Calculated properties

Task: estimate the hybrid DFT (HSE06) result for Zr$_{6}$BeCl$_{12}$ (P$\bar{1}$) (remark: with a line 93% as strong at 214 cm⁻¹).
Answer: position of the strongest Raman peak (HSE06) 226 cm⁻¹